compound	space group	case	method	density of states within about 0.4 eV of the Fermi level [states/eV per atom]
Sc4RuIr3	I4/mmm, #139	neutral ruthenium-on-iridium antisite (RuIr) (site 2 of 2), 32-atom cell	r2SCAN+D3(BJ)-ATM+SOC	0.329